Relaxed structures from a DFT study of these cases:
- the reaction Si* + Hdmae(g) → Si(dmae)* + H* (on O) (dmae = 2-dimethylaminoethoxide) at a top Si atom (originally bonded to 4 O) on amorphous SiO2 with 1.4 free OH per nm²
- a top Si atom (originally bonded to 4 O) carrying 1 dmae (the surface has 1 H on its O atoms; dmae = 2-dimethylaminoethoxide) on amorphous SiO2 with 1.4 free OH per nm²

They can include metastable forms and reference structures, such as a clean host or a free molecule. Learned potentials proposed many of the starting structures, and made any amorphous part.

A slab (C4H19NO59Si29), relaxed in r2SCAN+rVV10 with the first 34 atoms held:
112
Lattice="12.0481 0 0 -0.1842 12.0409 0 0 0 30" pbc="T T F"
H 6.495 8.504 6
H 1.397 2.37 6.221
H 5.891 4.253 6.189
H 11.44 11.547 6.235
O 0.269 11.591 6.618
O 0.771 2.226 6.933
O 8.161 3.645 7.092
H 10.633 4.226 7.212
Si 6.606 3.958 7.436
Si 6.571 8.685 7.449
Si 0.771 0.764 7.654
O 7.192 10.182 7.744
H 2.94 4.14 7.884
Si 9.444 3.98 8.027
O 5.941 2.668 8.148
O 7.549 7.546 8.092
O 5.076 8.57 8.086
O 2.237 0.405 8.21
O 6.488 5.182 8.481
O 9.145 0.083 8.704
O 11.695 0.874 8.784
O 9.067 5.368 8.81
O 3.884 10.753 8.875
O 9.703 2.679 8.951
Si 7.654 6.183 8.968
Si 7.948 10.878 9.001
Si 3.326 0.06 9.346
Si 10.2 1.178 9.301
Si 4.285 9.267 9.312
O 8.806 9.659 9.647
O 2.968 8.441 9.835
O 6.863 11.426 10.101
O 5.329 9.28 10.562
O 2.308 11.819 10.685
Si 2.978 4.285 9.378
Si 5.347 2.499 9.622
O 2.973 5.875 9.609
O 4.473 1.149 9.656
O 4.362 3.711 10.009
O 1.763 3.593 10.225
O 6.691 2.56 10.505
O 7.304 6.455 10.52
Si 2.835 7.065 10.665
O 10.433 1.089 10.887
Si 9.184 9.466 11.251
O 1.426 6.898 11.461
O 10.676 9.953 11.629
Si 7.695 2.497 11.742
O 9.148 3.212 11.696
O 4.104 7.129 11.69
Si 7.151 11.582 11.685
Si 1.356 3.324 11.787
O 8.979 7.94 11.784
O 11.792 3.182 11.872
Si 5.021 8.457 11.946
O 8.098 0.938 11.968
Si 10.466 2.265 12.01
Si 7.631 7.049 11.978
O 8.111 10.359 12.076
Si 2.06 0.281 12.173
O 2.032 1.916 12.264
O 6.44 7.999 12.539
O 0.404 11.744 12.524
O 1.829 4.632 12.685
O 5.903 11.714 12.703
Si 1.2 6.15 12.894
O 4.235 9.419 12.942
O 6.857 3.03 12.989
Si 11.355 10.62 12.964
O 7.691 5.863 13.068
O 2.958 11.76 13.251
O 10.407 1.558 13.441
O 11.724 5.85 13.384
O 0.16 9.435 13.715
O 10.166 11.227 13.886
O 1.762 7.245 13.976
Si 3.683 10.506 13.99
Si 6.164 11.976 14.323
Si 9.436 0.557 14.394
Si 7.136 2.645 14.538
O 9.536 4.782 14.456
Si 8.034 5.346 14.558
Si 1.296 8.694 14.632
O 7.767 11.682 14.586
Si 11.066 5.196 14.706
O 8.563 1.989 14.845
O 2.564 9.7 14.844
O 6.042 1.465 14.856
O 4.947 11.037 14.91
H 0.023 1.392 15.118
O 11.852 3.842 15.168
O 7.1 4.152 15.189
H 7.423 7.286 15.543
O 8.082 6.593 15.616
H 11.629 11.085 15.808
O 11.055 6.286 15.943
H 10.095 3.147 16
N 10.387 0.596 16.124
C 11.556 1.574 16.059
H 10.175 6.656 16.102
O 0.719 8.439 16.118
C 11.169 3.052 16.154
H 0.149 7.654 16.195
H 10.041 10.532 16.348
C 10.797 11.304 16.465
H 0.17 1.294 16.882
H 9.001 1.89 17.096
H 11.422 3.443 17.144
H 8.717 0.163 17.326
C 9.482 0.935 17.261
H 11.15 11.337 17.496
H 10.064 0.952 18.184

A slab (C4H19NO59Si29), relaxed in r2SCAN+rVV10 with the first 34 atoms held:
112
Lattice="12.0481 0 0 -0.1842 12.0409 0 0 0 30" pbc="T T F"
H 6.495 8.504 6
H 1.397 2.37 6.221
H 5.891 4.253 6.189
H 11.44 11.547 6.235
O 0.269 11.591 6.618
O 0.771 2.226 6.933
O 8.161 3.645 7.092
H 10.633 4.226 7.212
Si 6.606 3.958 7.436
Si 6.571 8.685 7.449
Si 0.771 0.764 7.654
O 7.192 10.182 7.744
H 2.94 4.14 7.884
Si 9.444 3.98 8.027
O 5.941 2.668 8.148
O 7.549 7.546 8.092
O 5.076 8.57 8.086
O 2.237 0.405 8.21
O 6.488 5.182 8.481
O 9.145 0.083 8.704
O 11.695 0.874 8.784
O 9.067 5.368 8.81
O 3.884 10.753 8.875
O 9.703 2.679 8.951
Si 7.654 6.183 8.968
Si 7.948 10.878 9.001
Si 3.326 0.06 9.346
Si 10.2 1.178 9.301
Si 4.285 9.267 9.312
O 8.806 9.659 9.647
O 2.968 8.441 9.835
O 6.863 11.426 10.101
O 5.329 9.28 10.562
O 2.308 11.819 10.685
Si 2.985 4.291 9.383
Si 5.352 2.5 9.623
O 2.972 5.879 9.63
O 4.472 1.151 9.659
O 4.371 3.716 10.008
O 1.777 3.598 10.234
O 6.703 2.561 10.495
O 7.318 6.442 10.521
Si 2.818 7.073 10.681
O 10.422 1.08 10.883
Si 9.178 9.482 11.251
O 1.4 6.904 11.469
O 10.669 9.98 11.628
Si 7.693 2.515 11.747
O 9.157 3.212 11.729
O 4.081 7.15 11.713
Si 7.144 11.599 11.686
O 11.786 3.172 11.831
Si 1.343 3.327 11.788
O 8.998 7.953 11.766
Si 5.051 8.442 11.947
O 8.094 0.952 11.97
Si 10.472 2.252 12.01
Si 7.689 7.016 11.975
O 8.092 10.363 12.078
Si 2.059 0.289 12.17
O 2.028 1.922 12.271
O 6.456 7.924 12.543
O 0.413 11.739 12.534
O 1.766 4.642 12.703
O 5.895 11.761 12.705
Si 1.123 6.156 12.901
O 6.832 3.071 12.969
O 7.875 5.829 13.045
O 4.33 9.43 12.972
Si 11.338 10.64 12.967
O 2.97 11.758 13.232
O 10.456 1.492 13.409
O 11.643 5.887 13.408
O 0.141 9.446 13.725
O 10.155 11.206 13.91
O 1.726 7.264 13.968
Si 3.732 10.533 13.973
Si 6.353 0.008 14.323
Si 9.434 0.571 14.371
Si 7.183 2.723 14.513
Si 1.315 8.732 14.573
O 7.763 11.728 14.576
O 8.615 2.054 14.749
Si 7.942 5.574 14.657
Si 11.099 5.278 14.831
O 2.606 9.698 14.813
O 6.089 1.538 14.87
O 11.421 3.677 14.915
H 6.804 7.464 14.899
O 4.95 11.112 14.92
O 9.51 5.486 15.009
O 7.195 4.206 15.188
H 0.016 1.309 15.308
O 7.261 6.817 15.442
H 11.488 11.059 15.904
N 10.255 0.591 16.135
O 11.861 5.926 16.099
H -0.015 6.881 16.146
O 0.687 8.511 16.084
C 11.432 1.555 16.161
C 11.145 3.055 16.167
H 9.864 10.531 16.355
H 10.112 3.256 16.459
C 10.623 11.292 16.513
H 1.343 8.509 16.786
H 11.795 3.505 16.924
H 8.798 1.88 17
H 11.971 1.302 17.078
H 8.515 0.15 17.229
C 9.273 0.931 17.206
H 10.913 11.327 17.565
H 9.797 0.965 18.163

A slab (C4H19NO59Si29), relaxed in r2SCAN+rVV10 with the first 34 atoms held:
112
Lattice="12.0481 0 0 -0.1842 12.0409 0 0 0 30" pbc="T T F"
H 6.495 8.504 6
H 1.397 2.37 6.221
H 5.891 4.253 6.189
H 11.44 11.547 6.235
O 0.269 11.591 6.618
O 0.771 2.226 6.933
O 8.161 3.645 7.092
H 10.633 4.226 7.212
Si 6.606 3.958 7.436
Si 6.571 8.685 7.449
Si 0.771 0.764 7.654
O 7.192 10.182 7.744
H 2.94 4.14 7.884
Si 9.444 3.98 8.027
O 5.941 2.668 8.148
O 7.549 7.546 8.092
O 5.076 8.57 8.086
O 2.237 0.405 8.21
O 6.488 5.182 8.481
O 9.145 0.083 8.704
O 11.695 0.874 8.784
O 9.067 5.368 8.81
O 3.884 10.753 8.875
O 9.703 2.679 8.951
Si 7.654 6.183 8.968
Si 7.948 10.878 9.001
Si 3.326 0.06 9.346
Si 10.2 1.178 9.301
Si 4.285 9.267 9.312
O 8.806 9.659 9.647
O 2.968 8.441 9.835
O 6.863 11.426 10.101
O 5.329 9.28 10.562
O 2.308 11.819 10.685
Si 2.983 4.292 9.384
Si 5.352 2.5 9.624
O 2.964 5.879 9.637
O 4.472 1.152 9.658
O 4.37 3.717 10.008
O 1.774 3.6 10.237
O 6.703 2.563 10.497
O 7.323 6.438 10.524
Si 2.82 7.077 10.686
O 10.421 1.077 10.882
Si 9.181 9.483 11.249
O 1.405 6.92 11.483
O 10.671 9.986 11.609
Si 7.693 2.511 11.748
O 9.158 3.209 11.734
O 4.085 7.149 11.714
Si 7.143 11.596 11.686
O 11.787 3.167 11.837
Si 1.344 3.325 11.79
O 9.002 7.954 11.767
Si 5.052 8.445 11.949
O 8.096 0.95 11.969
Si 10.472 2.245 12.012
Si 7.692 7.019 11.976
O 8.092 10.36 12.077
Si 2.061 0.288 12.171
O 2.036 1.926 12.272
O 6.457 7.922 12.544
O 0.405 11.756 12.526
O 1.757 4.644 12.708
O 5.894 11.758 12.702
Si 1.117 6.161 12.902
O 6.835 3.067 12.973
O 4.331 9.429 12.974
Si 11.35 10.633 12.952
O 7.887 5.833 13.052
O 2.968 11.756 13.233
O 10.455 1.491 13.415
O 11.625 5.869 13.387
O 0.166 9.438 13.673
O 10.157 11.195 13.893
O 1.686 7.228 14.019
Si 3.713 10.521 13.98
Si 6.163 12.034 14.322
Si 9.435 0.549 14.366
Si 7.183 2.707 14.514
Si 1.286 8.727 14.618
O 7.76 11.713 14.572
Si 7.923 5.573 14.662
O 8.613 2.035 14.754
Si 11.063 5.281 14.799
O 2.587 9.69 14.803
O 6.087 1.527 14.868
O 11.439 3.696 14.929
H 6.796 7.472 14.912
O 4.943 11.103 14.917
O 9.498 5.509 15.039
O 7.205 4.192 15.19
H 0.003 1.348 15.3
O 7.225 6.8 15.45
H 11.559 11.09 15.869
N 10.27 0.568 16.127
C 11.055 3.055 16.149
O 11.767 6.052 16.076
O 0.709 8.579 16.124
C 11.413 1.569 16.155
H 0.667 5.907 16.156
H 0.085 7.847 16.248
H 9.988 3.202 16.315
H 9.958 10.5 16.328
C 10.692 11.286 16.487
H 8.777 1.798 17.018
H 11.591 3.531 16.976
H 11.964 1.338 17.07
H 8.556 0.058 17.23
C 9.287 0.863 17.21
H 10.994 11.319 17.534
H 9.817 0.905 18.163
